Simulation summary

We ran transition-state theory on RPBE//r²SCAN+rVV10 on the etch step (*Si)2(*SiH)Si(OH) + HBr(g) → (*Si)2SiBr(OH) + *SiH2 (HBr breaking the Si-Si dimer bond) on Si(100)-(2×1), with one OH and one H on each dimer, and every OH on the same side of the row (1.18 nm² cell) (remark: r2SCAN+rVV10 missed its lab check on barriers) and found that its log10(rate/s⁻¹) per free site, from the gas at 1 Torr and 25 °C is -15.7, its log10(rate/s⁻¹) per free site, from the gas at 1 Torr and 250 °C is -7.9 and its log10(rate/s⁻¹) per free site, from the gas at 1 Torr and 600 °C is -3.6.
We ran transition-state theory on r²SCAN+rVV10 on the etch step (*O)2Si(CH3)2 + HF(g) → (*O)SiF(CH3)2 + *OH (HF breaking the Si-O back bond) on a-SiO2 with Si-CH3 species at an areal density of 4.1 nm⁻² (Si site with initial bond lengths Si-O 1.64, 1.65 Å and Si-C 1.84, 1.85 Å, breaking the 1.65 Å bond, 1.45 nm² cell) (remark: this method missed its lab check on barriers; may include the release of crowding strain; one patch of a glass that a learned potential made; one site of one small amorphous model) and found that its log10(r/s⁻¹) for barrier crossing per vacant site from the gas at 1 Torr and 25 °C is -11.7, its log10(r/s⁻¹) for barrier crossing per vacant site from the gas at 1 Torr and 250 °C is -5.6, its log10(r/s⁻¹) for barrier crossing per vacant site from the gas at 1 Torr and 600 °C is -2.3, its log10 of the elementary-step rate constant in s⁻¹ from the adsorbed state at T = 25 °C is -9.2, its log10 of the elementary-step rate constant in s⁻¹ from the adsorbed state at T = 250 °C is -0.3 and its log10 of the elementary-step rate constant in s⁻¹ from the adsorbed state at T = 600 °C is 4.4.